Calculations on the gas-phase ligand exchange Cu(acac)2 + Zn(C2H5)2 → Cu(C2H5)(acac) + Zn(C2H5)(acac) (acac: acetylacetonate) with transition-state theory with Eckart tunneling on r2SCAN-D4//ωB97X-D3(BJ) (remark: not checked against measurements; overstated, as the saddle lies below the reactants) yield a log10 k_HPL at 100 °C (k in cm³/molecule/s) of -13.2, a log10 k_HPL at 200 °C (k in cm³/molecule/s) of -13.8, a log10 k_HPL at 300 °C (k in cm³/molecule/s) of -14.2 and a log10 k_HPL at 400 °C (k in cm³/molecule/s) of -14.4. Calculations on the gas-phase reaction NH3 + Si(OCH3)(OSiH3)3 → Si(OH)(OSiH3)3 + CH3NH2 (second reactant: a molecular model of a methoxy group; surface modeled: silica) with transition-state theory with Eckart tunneling on PW6B95-D3(BJ)//ωB97X-D3(BJ) (remark: not checked against measurements) yield a log10 k_HPL at 100 °C (k in cm³/molecule/s) of -54.4, a log10 k_HPL at 200 °C (k in cm³/molecule/s) of -45.8, a log10 k_HPL at 300 °C (k in cm³/molecule/s) of -40.2 and a log10 k_HPL at 400 °C (k in cm³/molecule/s) of -36.2. With transition-state theory with Eckart tunneling on r2SCAN-D4//ωB97X-D3(BJ), we obtain for the gas-phase ligand exchange MoH2Cp2 + AlCl3 → MoHCp2Cl + AlHCl2 (remark: not checked against measurements; the pair may be trapped as a complex) a log10 k_HPL at 100 °C (k in cm³/molecule/s) of -21.2, a log10 k_HPL at 200 °C (k in cm³/molecule/s) of -18.7, a log10 k_HPL at 300 °C (k in cm³/molecule/s) of -17.7 and a log10 k_HPL at 400 °C (k in cm³/molecule/s) of -17.3. Calculations on the gas-phase reaction Mo(cyclo[CH2CHCHCHCHCHCH])(CO)2 + C6H5OH → MoH(cyclo[CH2CHCHCHCHCHCH])(OC6H5)(CO)2 (second reactant: a molecular model of a phenolic hydroxyl; surface modeled: an oxidised carbon mask, or a resist) with transition-state theory with Eckart tunneling on ωB97M-V//ωB97X-D3(BJ) (remark: not checked against measurements) yield a log10 k_HPL at 100 °C (k in cm³/molecule/s) of -16.7, a log10 k_HPL at 200 °C (k in cm³/molecule/s) of -16.6, a log10 k_HPL at 300 °C (k in cm³/molecule/s) of -16.5 and a log10 k_HPL at 400 °C (k in cm³/molecule/s) of -16.4.